Relaxed structures from a DFT study of the gas-phase silylation Mo(CH2CHCH2)Cp(CO)2 + Si2Cl6 → Mo(SiCl3)Cp(CO)2 + SiCl3CH2CHCH2

They can include metastable forms and fragments. Learned potentials proposed many of the starting structures.

A free molecule (7 C, 3 Cl, 5 H, 1 Mo, 2 O and 1 Si atoms, singlet), relaxed in ωB97X-D3(BJ):
19
pbc="F F F"
Mo -0.026 0.176 -0.456
C 0.156 -1.068 1.508
H 1.106 -1.395 1.926
C -0.683 -1.825 0.644
H -0.448 -2.809 0.238
C -1.838 -1.061 0.343
H -2.668 -1.38 -0.286
C -1.731 0.19 1.034
H -2.483 0.978 1.056
C -0.496 0.18 1.756
H -0.134 0.968 2.415
C 0.344 2.089 -0.39
O 0.541 3.222 -0.305
C -0.985 0.785 -2.102
O -1.558 1.155 -3.022
Cl 1.449 -1.165 -2.143
Si 2.319 0.231 -0.752
Cl 3.447 1.544 -1.829
Cl 3.688 -0.813 0.364

The products' complex (10 C, 6 Cl, 10 H, 1 Mo, 2 O and 2 Si atoms, singlet), relaxed in ωB97X-D3(BJ):
31
pbc="F F F"
Mo -0.254 -0.784 0.012
C -0.699 1.255 0.973
H -1.534 1.831 0.568
H -0.773 1.059 2.043
C 0.577 1.401 0.398
H 1.447 1.27 1.05
C 0.785 2.38 -0.739
H 1.688 2.158 -1.328
H -0.068 2.367 -1.436
C -0.862 -1.528 2.153
H -1.471 -0.933 2.831
C 0.571 -1.513 2.068
H 1.244 -0.9 2.667
C 0.959 -2.464 1.092
H 1.978 -2.709 0.794
C -0.227 -3.038 0.547
H -0.265 -3.846 -0.181
C -1.352 -2.467 1.216
H -2.395 -2.716 1.027
C -1.818 -0.03 -0.94
O -2.771 0.398 -1.415
C 1.298 -0.381 -1.112
O 2.268 -0.194 -1.703
Cl -2.286 -3.09 -2.248
Si -0.568 -1.943 -2.154
Cl -0.649 -0.752 -3.83
Cl 0.949 -3.281 -2.599
Si 0.99 4.114 -0.119
Cl -0.699 4.786 0.793
Cl 2.509 4.193 1.234
Cl 1.425 5.358 -1.663

An intermediate (10 C, 6 Cl, 10 H, 1 Mo, 2 O and 2 Si atoms, singlet), relaxed in ωB97X-D3(BJ):
31
pbc="F F F"
Mo 0.137 -0.364 -0.131
C -2.026 3.203 -0.67
H -1.182 3.902 -0.639
H -2.901 3.501 -1.254
C -1.989 2.037 -0.014
H -2.866 1.378 -0.074
C -0.842 1.526 0.786
H -1.179 1.133 1.75
H -0.146 2.343 1.021
C -1.19 -1.436 1.482
H -1.803 -0.89 2.197
C 0.167 -1.815 1.678
H 0.721 -1.716 2.607
C 0.617 -2.494 0.503
H 1.593 -2.954 0.378
C -0.469 -2.522 -0.426
H -0.468 -3.015 -1.395
C -1.588 -1.863 0.198
H -2.581 -1.736 -0.234
C 0.937 1.343 -0.92
O 1.25 2.316 -1.411
C -1.064 -0.036 -1.747
O -1.752 0.067 -2.644
Cl 1.484 -0.203 -3.715
Si 1.908 -0.932 -1.819
Cl 3.804 -0.22 -1.457
Cl 2.222 -2.943 -2.208
Si 1.878 0.423 1.56
Cl 1.049 0.821 3.423
Cl 3.327 -0.993 1.956
Cl 2.953 2.14 1.217

The products' complex (10 C, 6 Cl, 10 H, 1 Mo, 2 O and 2 Si atoms, singlet), relaxed in ωB97X-D3(BJ):
31
pbc="F F F"
Mo -0.354 -0.822 0.422
C -0.876 1.317 -0.254
H -1.735 1.312 -0.93
H -0.991 1.909 0.657
C 0.421 1.15 -0.75
H 1.196 1.678 -0.191
C 0.787 0.999 -2.206
H -0.011 0.539 -2.807
H 1.697 0.389 -2.322
C -1.932 -0.321 2.102
H -2.349 0.671 2.264
C -0.759 -0.836 2.712
H -0.158 -0.333 3.467
C -0.567 -2.174 2.229
H 0.236 -2.843 2.533
C -1.621 -2.478 1.323
H -1.786 -3.431 0.823
C -2.457 -1.315 1.233
H -3.36 -1.218 0.631
C -1.1 -1.25 -1.402
O -1.545 -1.589 -2.399
C 1.066 -1.979 -0.326
O 1.838 -2.717 -0.742
Cl 2.581 -1.242 2.827
Si 1.785 0.003 1.364
Cl 3.434 0.263 0.135
Cl 1.605 1.827 2.353
Si 1.145 2.653 -2.967
Cl 1.743 2.413 -4.894
Cl -0.532 3.808 -2.95
Cl 2.6 3.618 -1.934
